Computed values

Q: What does r2SCAN+rVV10 give for V(NEtMe)4 adsorbed on α-cristobalite SiO2(101) with 4.9 single silanols per nm² (coverage 0.61 × 10¹⁴ cm⁻², molecular state)?
A: The adsorption-induced deformation energy of the surface is 0.24 eV, the deformation energy of the adsorbate is 0.13 eV, the adsorbate-surface interaction energy relative to the deformed fragments is -1.43 eV and the nonlocal dispersion contribution to the adsorption energy is -0.57 eV.

Task: estimate the r²SCAN result for an O atom (bonded to 2 In and 2 Zn; 3.32 Å from the defect) at an O vacancy (charge 0; the missing O was bonded to 2 In, 1 Ga and 1 Zn; nearest metals Zn at 1.5 Å, In at 1.9 Å, Ga at 2.1 Å, In at 3.0 Å and Ga at 3.6 Å) in amorphous InGaZnO4 cooled from the melt at 3 K/ps (remark: not checked against measurements; a learned potential made the glass; includes a lasting rearrangement of the glass; with the core hole its sign may differ).
Answer: initial-state oxygen 1s core-electron binding energy minus its mean value in the film without defects -0.29 eV and O 1s binding energy shift without final-state effects, relative to the same atom in the absence of the defect 0.18 eV

Q: What does LDA give for monoclinic (P21/c) HfO2 (clamped to the polar phase's (011) plane at -3% biaxial strain, in its own lowest orientation) (remark: not checked against measurements)?
A: The mean strain-clamped static permittivity, electronic plus ionic is 18.4, the static permittivity normal to the film (at fixed strain, with its long axis at about 45° to the film's normal, its twofold axis in the film's plane and the normal within its acute angle) is 16.9, the mean high-frequency relative permittivity is 4.95, the smallest principal value of ε_r^S (static) is 14.8, the ε_2^S (static, ε_1^S ≤ ε_2^S ≤ ε_3^S, principal values) is 18.2 and the highest principal static relative permittivity at constant strain is 22.1.

Q: What does PBEsol give for the band of the Si-H stretch of SiH bonded to three Si (2 modes per cell) at the reacting site after the step O-H* + MoO2Cl2 → O-MoO2Cl* + HCl on (2×1)-reconstructed Si(100) surface with each dimer capped by one OH and one H and all OH on the same side of the row (cell area 1.2 nm²) (remark: the product may have lower forms)?
A: The mean harmonic wavenumber weighted by IR intensity is 2105 cm-1.

Task: estimate the RPBE ΔSCF on r2SCAN+rVV10 geometries result for a C atom (in CH3O; bonded to 3 H and O) of reacted HCHO (turned into CH3O (with H from the slab, on Ru)) on Ru(0001) fully covered with fcc-site H (areal coverage of 0.99 per square nanometer) (remark: not checked against measurements; other products may be lower).
Answer: ΔBE(C 1s) vs. C bonded to 2 H and O in HCHO(g) (adsorbate-free surface work function added) -3.65 eV

Q: What does rev-vdW-DF2 give for H(ads) on Ir(211) predosed with N to 3.7 atoms per nm² (surface cell area 1.09 nm²) (remark: this method missed its lab check on clean surfaces)?
A: The H2(g)-referenced formation energy is -0.42 eV and the adsorption energy penalty vs. the clean surface (positive = weaker binding) is 0.35 eV.